* Al$_3$Ni$_2$Pd in No. 123, (110) slab, 4.1 Å film: r²SCAN calculated band-gap energy 0.00 eV
* bismuth oxytelluride in No. 139, H at the O position, 10% H: PBEsol lattice parameter a 3.974 Å, lattice parameter c 12.59 Å, average bond length at the dopant site (4 nearest neighbors) 2.417 Å, per-atom volume change ΔV/V$_0$ 0.005 %
* L12 Ni$_3$Ge, (111) slab, 10.2 Å film: PBEsol work function φ 4.98 eV
* MoRh$_2$O$_6$ in No. 136, (001) slab, 4.5 Å film: LDA work function φ 5.02 eV
* Sn$_3$AuBa$_2$ in No. 69, Pd at the Au position, 1 in 4: optB88-vdW substitutional energy 0.04 eV
* MgBaS$_2$O$_8$ in No. 148, neutral S vacancy, 48-atom cell, from the pure elements: r²SCAN ΔE$_f$ 13.87 eV
* Ni$_5$Pd$_2$Co$_2$ in No. 12: PBEsol density of states within about 0.4 eV of the Fermi energy 1.284 states/eV per atom, DOS spin polarization near E$_F$ -68.14 %, Voigt–Reuss–Hill shear modulus 97.78 GPa, VRH Young's modulus 255.6 GPa, highest Γ-point phonon frequency of the simulation cell 270.4 cm-1, maximum local spin moment 1.872 μB
* Nb$_3$Si$_2$ in No. 127, Hf at the Nb position (6-fold site), 1 in 18: HSE12s density of states within about 0.4 eV of the Fermi energy 0.432 states/eV per atom
* PuP in Fm-3m, S substituting for P, 1 in 16: r²SCAN (remark: doubtful: the cell isn't fully relaxed) density of states within about 0.4 eV of the Fermi energy 1.123 states/eV per atom, DOS spin polarization near E$_F$ 93.05 %, total magnetization of the cell 80.65 μB, maximum local spin moment 4.714 μB
* Cu$_3$Ir$_4$O$_{12}$ in No. 204, Mn at the Ir position, 1 in 8: PBEsol (remark: doubtful) total magnetization of the cell 5.21 μB
* chalcopyrite cadmium tin arsenide, Ga at the Cd position, 1 in 8: HSE06 calculated energy gap between occupied and unoccupied states 0.000 eV
* Pt4Pd4Bi in I4/mmm, (100) surface, 4.2 Å film: PBEsol density of states within about 0.2 eV of the Fermi energy 1.793 states/eV per atom
* SnMgP, thin (10$\bar{1}$1)-oriented layer, about 8 Å thick (on the ordered crystal's own axes), with Si for the outermost Sn: PBEsol ⟨d$_{NN}$⟩ 2.379 Å, thickness excluding van der Waals radii 5.598 Å, first-neighbor distance from a substitutional site to the film's host atoms 2.208 Å
* SnFeAg$_2$SeS$_3$ in No. 31: PET-OMat-S (machine-learned potential) (remark: not the ground state) atomic volume 24.0 Å3/atom
* niobium diarsenide in No. 12, Ga at the As position (8-fold site), 1 in 24: PBEsol substitutional energy 1.49 eV
* ordered Mg$_{0.375}$Zn$_{0.625}$S in No. 156, P at the S position (site 5 of 8), 1 in 24: r²SCAN total magnetization of the cell 1 μB, maximum local spin moment 0.463 μB
* GaFeCaO$_4$ in No. 63, neutral O vacancy (4-fold site), 28-atom cell, from the pure elements: N12 (remark: doubtful: it includes the strain energy of another functional's geometry) ΔE$_f$ 3.90 eV
* Ti2S3 in P-31c, neutral Ti vacancy (site 3 of 3), 40-atom cell, Ti-rich: HSE06 (remark: doubtful: it includes the strain energy of another functional's geometry) ΔE$_f$ 3.62 eV
* NiIrCaP$_2$ in No. 119: PET-OMat-S (machine-learned potential) (remark: without LO-TO splitting) ω$_{max}$(Γ) 351 cm-1
* Y$_4$SiPTeSe in No. 10: PET-OMat-S (machine-learned potential) atomic volume 25.4 Å3/atom
* Au$_3$Co$_2$Hf$_3$ in No. 189: HSE12s calculated band-gap energy 0.00 eV
* ordered Ge$_{0.5}$Si$_{0.5}$O$_2$ in No. 109, neutral Si antisite on the Ge site, 48-atom cell: r2SCAN+rVV10 calculated maximum gap around the Fermi energy 4.096 eV, calculated energy gap between occupied and unoccupied states 4.096 eV
* Sc2InSe in R-3m: SevenNet-0 (machine-learned potential) (remark: doubtful: it relaxed to a cell whose proportions differ from the given one's by over 8%) second-order elastic constant C$_{44}$ 45.00 GPa, VRH Poisson's ratio 0.334, longitudinal sound speed in the polycrystalline material 4.617 km s⁻¹, isotropic aggregate V$_S$ 2.303 km s⁻¹, Θ$_D$ (elastic) 272.5 K
* cadmium stannate in No. 55, C at the O position (5-fold site), 1 in 16: PBEsol+D3 (remark: doubtful: it includes the strain energy of another functional's geometry) substitutional energy 7.61 eV